Within DFT (PBEsol), NbMoS4 (#187) is found to have an electronic DOS in a window of about ±0.2 eV centered on the Fermi energy of 0.428 states/eV per atom.

CsCoCl3 (P63/mmc) (no spin) was studied in DFT (PBE), where its electronic DOS in a window of about ±0.2 eV centered on the Fermi energy equals 1.242 states/eV per atom and its ΔE vs. the FM-initialized calculation equals 687.3 meV per Co atom.